Simulation summary

- Hf3 N8 Si3 [R3, #146]: GLLB-SC (remark: doubtful) electron effective mass 0.97 electron masses
- MgPb4S3Se2 [Cm], +1.5% shear strain between [001] and [010]: DFT-r2SCAN electron effective mass 0.23 electron masses
- Al4 In1 P5 [R3m, #160]: DFT-PBEsol electron effective mass 0.33 electron masses
- O8 Si1 Zr3 [P2/m, #10]: DFT-PBEsol electron effective mass 0.68 electron masses
- wolframite-type ScNbO4, (001)-plane biaxial strain: -2%: rSCAN electron effective mass 1.76 electron masses
- N11 Na3 V6 [P4bm, #100]: DFT-r2SCAN electron effective mass 1.57 electron masses
- Hf3 O8 Zr1 [P-42m, #111]: GLLB-SC electron effective mass 1.17 electron masses
- B3 In1 N4 [P-6m2, #187]: DFT-PBE (remark: doubtful: the gap is so narrow that the bands may be inverted) electron effective mass 0.22 electron masses